First-principles data

Q: What does r2SCAN meta-GGA give for CrB-type ScSi [Cmcm, no. 63]?
A: The lattice vibrational free energy at 50 K is 47 meV per atom, the lattice vibrational free energy at 100 K is 46 meV per atom, the lattice vibrational free energy at 200 K is 36 meV per atom, the lattice vibrational free energy at 298 K is 17 meV per atom, the lattice vibrational free energy at 600 K is -82 meV per atom and the lattice vibrational free energy at 1000 K is -272 meV per atom.

Task: estimate the r²SCAN+rVV10 result for Zn(H2PO4)2·2H2O [P21/c].
Answer: lattice vibrational free energy at 50 K 172 meV per atom, lattice vibrational free energy at 100 K 171 meV per atom, lattice vibrational free energy at 200 K 165 meV per atom, lattice vibrational free energy at 298 K 154 meV per atom, lattice vibrational free energy at 600 K 98 meV per atom and lattice vibrational free energy at 1000 K -19 meV per atom

Q: What does r²SCAN+U give for Ti2CaO4 [Cmcm, no. 63]?
A: The lattice vibrational free energy at 50 K is 66 meV per atom, the lattice vibrational free energy at 100 K is 66 meV per atom, the lattice vibrational free energy at 200 K is 59 meV per atom, the lattice vibrational free energy at 298 K is 46 meV per atom, the lattice vibrational free energy at 600 K is -33 meV per atom and the lattice vibrational free energy at 1000 K is -192 meV per atom.

Q: What does r2SCAN meta-GGA give for Ag2HgSiS4 [I-42m]?
A: The lattice vibrational free energy at 50 K is 35 meV per atom, the lattice vibrational free energy at 100 K is 28 meV per atom, the lattice vibrational free energy at 200 K is 5 meV per atom, the lattice vibrational free energy at 298 K is -29 meV per atom, the lattice vibrational free energy at 600 K is -174 meV per atom and the lattice vibrational free energy at 1000 K is -424 meV per atom.

Task: estimate the r2SCAN meta-GGA result for Al4BaO7 [C2/c, no. 15].
Answer: lattice vibrational free energy at 50 K 84 meV per atom, lattice vibrational free energy at 100 K 82 meV per atom, lattice vibrational free energy at 200 K 75 meV per atom, lattice vibrational free energy at 298 K 61 meV per atom, lattice vibrational free energy at 600 K -14 meV per atom and lattice vibrational free energy at 1000 K -165 meV per atom

Task: estimate the r2SCAN meta-GGA result for ErCoC6N6 [P63/mmc, no. 194].
Answer: lattice vibrational free energy at 50 K 110 meV per atom, lattice vibrational free energy at 100 K 108 meV per atom, lattice vibrational free energy at 200 K 98 meV per atom, lattice vibrational free energy at 298 K 81 meV per atom, lattice vibrational free energy at 600 K -3 meV per atom and lattice vibrational free energy at 1000 K -164 meV per atom

Q: What does r2SCAN meta-GGA give for Na2MoO2F4 [P21/c]?
A: The lattice vibrational free energy at 50 K is 56 meV per atom, the lattice vibrational free energy at 100 K is 53 meV per atom, the lattice vibrational free energy at 200 K is 40 meV per atom, the lattice vibrational free energy at 298 K is 18 meV per atom, the lattice vibrational free energy at 600 K is -86 meV per atom and the lattice vibrational free energy at 1000 K is -282 meV per atom.

Task: estimate the r²SCAN+rVV10 result for Zn2(O2)F4 [C2/m].
Answer: lattice vibrational free energy at 50 K 51 meV per atom, lattice vibrational free energy at 100 K 47 meV per atom, lattice vibrational free energy at 200 K 30 meV per atom, lattice vibrational free energy at 298 K 4 meV per atom, lattice vibrational free energy at 600 K -116 meV per atom and lattice vibrational free energy at 1000 K -331 meV per atom